| Compound | Case | Method | Remark | E_act (adsorbed reactants → TS) [eV] | Barrier height measured from the separated reactants [eV] | Reverse barrier from the adsorbed products [eV] | Maximum rise in energy from any state to a later one on the full reaction and desorption profile [eV] |
|---|---|---|---|---|---|---|---|
| α-cristobalite SiO2(101) with 4.9 single silanols per nm² | reaction O-SiH2I* + H2O2 → O-SiHI(OH)* + H2O (oxidant's insertion; following O-H* + SiH2I2 → O-SiH2I* + HI; the grafted Si is bonded to one O of the surface), 1.63 nm² cell | HSE06-D3(BJ)//r2SCAN+rVV10 | not checked against measurements; a lower path may exist; other bonds change too | 1.03 | 0.35 | 6.00 | 1.40 |